Calculated properties

An Er-for-Ta substitution (Er_Ta) in ferroelectric TaLiO3 (R3c) was studied in DFT-r2SCAN, where its Bader charge of the Er atom in charge state +2 equals 2.20 e and its Bader charge of the Er atom in charge state -2 equals 2.20 e.